Calculated properties

formula  symmetry  case  theory  cell spin magnetic moment [μB]  largest on-site spin moment [μB]
Ge3Si3N8  Pm  C substituting for N (site 7 of 8), 1 in 16  PBE  1  0.229